Computed values

According to HSE06 (VASP, on relaxed structures, force limit: 0.015), F hop at Si(110)/SiO2 (interface model D, q = -1, path Ge→O→Si³⁺, Ge in place of Si³⁺, across site 13, θ(Si-O-Si) = 137°) has a migration barrier of 1.80 eV.
According to HSE06 + spin-orbit coupling, the Se-doped a-Ti0.50Si0.50/Si contact (sample 19, dopant on Si site 1 in plane 2, with 4 Si neighbors) has a segregation energy from the bulk of -2.15 eV and a shift of the electron barrier of -0.299 eV.
At the HSE06 (VASP, unrelaxed, k points: 2) level, the P dopant occupying Si site 1 in layer 1 of an amorphous Ti0.50(Si,Ge)0.50 contact to Si0.5Ge0.5 (3 Ge and 1 Si nearest neighbors, sample 15) shows a segregation energy from the bulk of -0.75 eV and a shift of the electron barrier of -0.520 eV.
At the HSE06 (VASP, on relaxed structures, arrangements: 3) level, N hop via O–Si⁴⁺–O in a-SiO2 (model A, site 59, θ(Si–O–Si) = 133°, 174°, strain ε = +4.5%) shows an energy change in the hop of 1.16 eV.
At the kinetic Monte Carlo on BEEF-vdW (VASP) level, the oxygen left on a one-atom-thick rhodium overlayer on the (0001) face of ruthenium by an exposure of 30 L to O2 at 200 K shows an oxygen coverage of 0.34 ML.
At the DFT-r2SCAN level, P for Si in plane 3 (site 4, with 4 Si as neighbours) at a contact of amorphous Ti0.50Si0.50 on Si, wide sample 5 shows a volume added by the dopant of -2.78 Å³, an energy left once the dopant is taken out of 0.0032 eV and a volume change left once the dopant is taken out, in size of 0.44 Å³.
According to HSE06 + spin-orbit coupling, the S dopant occupying Si site 24 in the amorphous Ti0.50Si0.50 contact film on Si (wide sample 6, neighboring atoms: 7 Ti and 2 Si) has a segregation energy from the bulk of -2.24 eV and a shift of the electron barrier of -0.025 eV.
According to DFT-r2SCAN, boron replacing silicon at site 7, surrounded by 4 Ti, 2 Ge and 2 Si, in an amorphous Ti0.33(Si,Ge)0.67 film contacting Si0.5Ge0.5 (sample 4) has a volume added by the dopant of -5.34 Å³, an energy left once the dopant is taken out of 0.0018 eV and a volume change left once the dopant is taken out, in size of 0.23 Å³.
At the r2SCAN (VASP, on a learned potential's structure, cutoff ev: 450, mesh ang: 32) level, the P-doped Ir Σ5(310) GB (interstitial site 1) shows a segregation energy per defect of -2.68 eV.
According to a tunnelling model on HSE06 + spin-orbit coupling, S for Si in plane 1 (site 1, with 2 Ge and 2 Si as neighbours) at a contact of amorphous Ti0.50(Si,Ge)0.50 on Si0.5Ge0.5, sample 11 has a log10 of the contact resistivity in Ω cm² of -8.63.
According to the mean of r2SCAN and BEEF-vdW, oxygen on Rh(111), after 30 L of O2 at 400 K has an adsorption energy of the last O atoms of -1.39 eV and a mean O adsorption energy of -1.73 eV.
According to HSE06 (VASP, on a learned potential's structure), the Si⁴⁺–S–Si⁴⁺ diffusion path of germanium (sulfur in place of oxygen, charge state +1) across site 9 (Si–O–Si bond angle 129°) in a-SiO2 structure B at an applied strain of -3.9% has an energy change in the hop of 0.390 eV.
At the DFT-r2SCAN level, a Σ11(332) grain boundary in W with F in hole 1 shows an excess volume of 0.616 Å and a specific resistance of 1.513 fΩ m².
At the HSE06 (VASP, on relaxed structures, hybrid on mesh: True) level, the interfacial B hop in Si(001)/SiO2 (model B, path Si²⁺-O-Ge, substitutional Ge at the Si⁴⁺ site, across 21, θ(Si-O-Si) = 150°, strain ε = -1.2%) shows a migration barrier of 0 eV.
At the PET-MAD (a learned potential, grain ang: 18, relaxed ang: 12) level, a Σ13(134) boundary in rhodium decorated with sulfur at interstitial void 3 shows a segregation energy per defect of -2.37 eV and an excess volume of 0.593 Å.
According to the mean of r2SCAN and BEEF-vdW, O/Os(1 ML)/Pd(111) (ε = +9.8%) has a O adsorption energy at 1/4 ML of -3.88 eV, a upright O vibration at 1/4 ML of 457 cm⁻¹ and an energy of swapping the top two layers under oxygen of 0.54 eV/atom.
At the ωB97M-V (PySCF, basis: def2-QZVPPD) level, the formation of FH2Si–CH(NH2)–Cl by insertion of CH(NH2) into FH2Si–Cl shows a binding energy of the complex of 3.00 kJ/mol.
According to the mean of r2SCAN and BEEF-vdW, the oxygen left on a one-atom-thick palladium overlayer on the (111) face of gold by an exposure of 3 L to O2 at 350 K has an adsorption energy of the last O atoms of -1.39 eV and a mean O adsorption energy of -1.35 eV.
At the HSE06 (VASP, on relaxed structures, arrangements: 3, force limit: 0.015) level, an elementary carbon jump along O–Si⁴⁺–O in the amorphous SiO2 network (model A, around site 79, intertetrahedral Si–O–Si angles 137° and 138°) shows a migration barrier of 2.84 eV.
According to CCSD(T) at the basis limit, AlH insertion into H3SiH2Si-NH2 has a binding energy of the complex of 49.16 kJ/mol, an insertion barrier of 8.22 kJ/mol and a reaction energy of -183.54 kJ/mol.
At the the mean of r2SCAN and BEEF-vdW level, O_ads on (110)-oriented W shows a O adsorption energy at 1/4 ML of -4.15 eV, a O adsorption energy from 1/4 to 1/2 ML of -4.08 eV, a O adsorption energy from 1/2 to 1 ML of -3.57 eV, a change in work function at 1/4 ML of -0.03 eV, a upright O vibration at 1/4 ML of 506 cm⁻¹ and an energy of swapping the top two layers under oxygen of 0.00 eV/atom.
At the r2SCAN (VASP, unrelaxed, k points: 4) level, the Ga dopant occupying Si site 2 in layer 2 of an amorphous Ti0.50(Si,Ge)0.50 contact to Si0.5Ge0.5 (2 Ge and 2 Si nearest neighbors, sample 3) shows a segregation energy from the bulk of -0.3 eV and a shift of the electron barrier of 0.300 eV.
According to HSE06 (VASP, on relaxed structures, arrangements: 3, test path: True), Bi diffusing via O-Si⁴⁺-O in a-SiO2 (model C, site 60, Si-O-Si bond angles of 131° and 129°) has a migration barrier of 1.94 eV.
At the DFT-r2SCAN level, substitutional Se on Si site 1 (2 Ge and 2 Si neighbours) in plane 1 of the a-Ti0.50(Si,Ge)0.50/Si0.5Ge0.5 contact (wide sample 1) shows a volume added by the dopant of 3.74 Å³, an energy left once the dopant is taken out of 0.00095 eV and a volume change left once the dopant is taken out, in size of 0.16 Å³.
According to HSE06 (VASP, unrelaxed, k points: 2), P for Si in plane 1 (site 3, with 2 Ni and 2 Si as neighbours) at a contact of amorphous Ni0.50Si0.50 on Si, sample 2 has a segregation energy from the bulk of -0.66 eV and a shift of the electron barrier of -0.300 eV.
According to r2SCAN (our DFT code, unrelaxed, k points: 2), substitutional P on Si site 1 (4 Si neighbors) in layer 4 of the a-Ni0.50(Si,Ge)0.50/Si0.5Ge0.5 contact (sample 3) has a segregation energy from the bulk of -0.48 eV and a shift of the electron barrier of -0.550 eV.
At the PET-MAD (a learned potential) level, a Σ3 twist (110) grain boundary in Mo with S for its roomy atom and S for its tight atom shows a segregation energy per defect of -1.33 eV, a boundary energy of -1.36 J/m² and an excess volume of 1.08 Å.
According to PET-MAD (a learned potential), a Σ9(221) boundary in copper with carbon segregated to interstitial site 3 has a segregation energy per defect of -0.29 eV and an excess volume of 0.397 Å.
According to LDA (SIESTA, on a learned potential's structure, single-ζ), a Σ17(410) Cu GB (variant 2) with one Cu vacancy at the site of large atomic volume has a specific resistance of 0.127 fΩ m².
According to the mean of r2SCAN and BEEF-vdW, the oxygen left on a one-atom-thick platinum overlayer on the (0001) face of ruthenium by an exposure of 1 L to O2 at 350 K has an adsorption energy of the last O atoms of -0.37 eV and a mean O adsorption energy of -0.31 eV.
According to DFT-r2SCAN, a Ru (10-11) grain boundary with S at interstitial site 1 and O at interstitial site 3 has an excess volume of 1.64 Å and a specific resistance of 1.557 fΩ m².
At the r2SCAN (our DFT code, on a learned potential's structure) level, a (11-22) GB in Ru with C substituting for Ru at the site of small Voronoi volume shows a specific resistance of 0.84 fΩ m².